At the PBEsol+DMFT level, ZrCrSi₄C₆ in Pmm2, no. 25 (-1% strain applied along the [001] axis) shows a highest long-lived on-site d-electron moment in the paramagnetic (PM) phase of 0.826 μ_B, a max. instantaneous d moment of 2.053 μ_B and an effective mass enhancement of 1.760.
At the DFT-r2SCAN level, Ni₇Sn in P-6m2, no. 187 (-3.6% biaxial strain in (0001), no Poisson relaxation) shows a magnetic moment of 0.38 μB per atom.